{"compound": "Zr₄CN", "space_group": "I4₁md", "system": "(110) surface plane, 5.4 Å film", "method": "optB88-vdW", "remark": "doubtful: it includes the strain energy of another functional's geometry", "surface energy [J m⁻²]": 2.30}
{"compound": "ScHf4Zn5", "space_group": "P4/mmm", "system": "(110) surface, 9.2 Å film", "method": "HISS", "remark": "doubtful: it includes the strain energy of another functional's geometry", "surface energy [J m⁻²]": 1.89}